Computed values

[LDA on r2SCAN+rVV10 geometries] slab model of the orthorhombic Pca21 ZrO₂ (001) surface (free-standing, 4 cation layers), polar c axis, 2 H₂O adsorbed on each surface per 27 Å² cell, surfaces labeled by the as-cut polarization (remark: not checked against measurements; the film left that phase as it relaxed, and what it became depends on the search; sensitive to the arrangement of H): vacuum level difference between the polar faces (positive minus negative) = -0.02 eV
[r2SCAN on r2SCAN+rVV10 geometries] slab model of the orthorhombic Pca21 Hf₀.₅Zr₀.₅O₂ (001) surface (free-standing, 6 cation layers), slab with 2 H₂O taken up per side in a 26 Å² cell, c as the polar axis, Hf planes alternating with Zr planes, positive/negative faces defined as cut (remark: not checked against measurements; the film left that phase as it relaxed, and what it became depends on the search; sensitive to the arrangement of H): vacuum level difference between the polar faces (positive minus negative) = 0.00 eV
[r2SCAN on r2SCAN+rVV10 geometries] slab model of the orthorhombic Pca21 HfO₂ (001) surface (free-standing, 6 cation layers), [001] polar axis, 1×2 in-plane cell, 2 OH⁻ per 52 Å² cell bound to the positive side, each balanced by one H⁺ bound to the negative side (remark: not checked against measurements; sensitive to the arrangement of H): vacuum level difference between the polar faces (positive minus negative) = 1.07 eV
[r2SCAN+rVV10] unsupported (0001) nanosheet of 2 cation layers taken from the wurtzite polymorph of ZnO (P6_3mc), 2×2 supercell, 2 OH⁻ adsorbed on the positive surface and as many H⁺ on the negative surface per 36 Å² cell (remark: not checked against measurements; sensitive to the arrangement of H): vacuum level difference between the polar faces (positive minus negative) = -0.98 eV
[LDA on r2SCAN+rVV10 geometries] a free-standing (0001) film of 6 cation layers cut from wurtzite (P63mc) AlN, 2×2 cell, with 4 × (F⁻ added on the positive face and H⁺ added on the negative face) per 33 Å² cell (remark: not checked against measurements; unsure, as the film's gap is nearly or fully closed in r2SCAN+rVV10; sensitive to the arrangement of H): vacuum level difference between the polar faces (positive minus negative) = 5.19 eV